Calculated properties

At the r2SCAN molecular dynamics level, one impact of a neutral 5 eV F atom on amorphous InGaZnO$_4$ (bare surface) (0° incidence, aim 0.1 Å from the highest In atom, line of flight 1.69 Å from O at 0 Å and 0.10 Å from In at −1.2 Å relative to the top, T$_{slab}$ = 0 K) (remark: the total energy wasn't well conserved; one trajectory, not a mean; a learned potential made the glass) shows a maximum recoil energy E$_r$,max of O slab atoms of 1.24 eV, a maximum recoil energy E$_r$,max of In slab atoms of 1.96 eV, a maximum recoil energy E$_r$,max of Ga slab atoms of 0.22 eV and a maximum recoil energy E$_r$,max of Zn slab atoms of 0.08 eV.

At the HSE06 on r2SCAN geometries level, an O atom (bonded to 3 In and 1 Ga at 1.91 to 2.41 Å) in amorphous 1:4:1 indium-gallium-zinc oxide (defect-free, melt-quenched sample 4) (remark: such values missed their lab check; a learned potential made the glass) shows a ¹⁷O quadrupole coupling constant (C_Q) of -2.26 MHz.

According to rev-vdW-DF2//r2SCAN+rVV10, SiH2Cl2 adsorbed on bare rutile GeO2(110) (coverage 0.93 per nm², reacted: split into SiHCl2 (on O) and H (on O), 1 Si-H bond opened) (remark: not checked against measurements; electrons probably enter the slab's conduction band, so it's sensitive to the cell and method; depends on the slab's thickness; other products may be lower) has an E$_{ads}$ for reactive adsorption from the gas phase (negative if exothermic) of -1.71 eV.

According to DD-PBE0, H interstitial defect in a-In-Ga-Sn-Zn-O (In:Ga:Sn:Zn = 2:1:1:2 at.) (number of atoms: 145, sample index: 5) (remark: a learned potential made the glass; not checked against measurements) has an E$_{CBM}$ − ε(+1/-1) for the lowest-energy site at each q (hydride only at q = -1) of -0.79 eV and an energy of the conduction band minimum relative to the (+1/-1) transition level, between each charge state's most favourable site of -0.24 eV.

According to r2SCAN on r2SCAN+rVV10 geometries, an N atom (bonded to 2 C and Ti) of intact adsorbed Ti(NMe2)4 on bare W(110) surface (surface coverage 0.88 nm⁻²) (remark: at best metastable, as a reacted form is lower) has a ground-state q$_{Bader}$(N) of -1.23 e.

At the B3LYP-D4/C-PCM with 12 explicit outer waters level, [GeF$_2$(OH)]- in aqueous media (trigonal pyramidal, spin multiplicity 1) shows an av. Ge–F bond distance of 1.899 Å, a mean Ge–OH bond distance of 1.889 Å, a hydrogen-bond number N$_{HB}$ (donor: solute, acceptor: outer waters) of 1 and a H-bond count with outer waters (solute as acceptor) of 4.

According to ωB97X-D3(BJ), the gas-phase ligand-exchange reaction GeCl$_3$CH$_3$ + Al(CH$_3$)$_3$ → GeCl$_2$(CH$_3$)$_2$ + Al(CH$_3$)$_2$Cl has a change in entropy from reactants to products at 298 K and 1 bar of 6.7 J/(mol K) and a ZPE correction to ΔH$_{rxn}$ of 5.1 kJ mol⁻¹.

According to TASK on r2SCAN+rVV10 geometries, I-doped 2H-WS$_2$ (P63/mmc) with 1% of S sites substituted (3.7×10²⁰ cm⁻³) (layered crystal in bulk form, neutral dopant superlattice, r2SCAN+rVV10 cell parameters of the undoped host, SOC excluded) (remark: not checked against measurements; its carriers are neither clearly free nor bound; the conduction band edge is ill-defined) has a doping-induced shift of the lowest majority-spin CBM sublevel of -0.182 eV, a lowest majority-spin CBM sublevel spectral weight of 43 %, an energy change from undoped to doped crystal for the second-lowest majority-spin sublevel of the conduction band minimum of 0.012 eV, a majority-spin spectral weight of the second-lowest split conduction-band-edge level of 31 %, a doping-induced shift of the third-lowest level into which the conduction band edge splits, majority spin of 0.057 eV and a spectral weight of the third-lowest component of the split conduction band edge, spin majority of 17 %.